Calculated properties

| Formula | Space group | System | Functional | Result |
|---|---|---|---|---|
| Ti4GaSi | I422 | - | r²SCAN | mass per unit volume 5.021 g cm⁻³; nearest-neighbor distance averaged over all atoms 2.602 Å; lattice parameter a 6.201 Å; unit-cell edge length c 4.976 Å; ⟨d⟩ from the Ti site to its 15 NNs 3.012 Å |
| SnCu2BeSeS3 | P1 | P = 20 GPa | PBEsol | mean atomic volume 15.4 Å^3/atom |